Simulation summary

Calculations on Ti2NbB4 (Immm) with DFT-HSE06 (remark: doubtful: it includes the strain energy of another functional's geometry) yield a formation energy from the elements of -1.00 eV per atom.

Calculations on Ag replacing Sr (Ag_Sr) in SrSnO3 (R-3c) (25% Ag) with DFT-r2SCAN yield a net spin magnetization integrated over the cell of 1 μB.

Calculations on O substituting for C in Nb8CN4 (P4/mmm) (1 in 4) with HSEsol yield a DOS within ~0.4 eV of EF of 0.473 states/eV per atom.

With PET-OMat-S (machine-learned potential), we obtain for ScPdAg (I4mm) a bulk modulus K of 98 GPa.

With DFT-r2SCAN, we obtain for Ge replacing Ga (Ge_Ga) in YCu3Ga2 (P6_3/mmc) (1 in 12) a DOS within ~0.4 eV of EF of 0.392 states/eV per atom.

With DFT-r2SCAN, we obtain for a neutral Co vacancy in LaCo2BP (I4mm) (25-atom cell) a DOS within ~0.4 eV of EF of 0.546 states/eV per atom.

With r2SCAN+rVV10, we obtain for the (1 0 0) face of Pd3AsSe (C2/m) (15.3 Å film) a surface energy γ of 0.78 J/m².

Calculations on Sc8C2Bi3Pb (Amm2) with PET-OMat-S (machine-learned potential) yield a bulk modulus K of 69 GPa.

With DFT-HSE06, we obtain for the neutral S self-interstitial (S_i) in In2Ga3P3S3 (Pm) (33-atom cell) a calculated largest Eg near the Fermi energy of 2.186 eV and a calculated gap between the highest occupied and lowest unoccupied levels of 2.186 eV.

With DFT-PBEsol, we obtain for LaGa3Al (I4mm) a DOS within ~0.4 eV of EF of 0.413 states/eV per atom.

With optPBE-vdW, we obtain for a neutral Zn vacancy (V_Zn) in IrZnGa (P-62m) (27-atom cell) a DOS within ~0.4 eV of EF of 0.381 states/eV per atom.

Calculations on V12Ga3Sn (Pmmm) with DFT-r2SCAN yield a DOS within ~0.4 eV of EF of 1.281 states/eV per atom.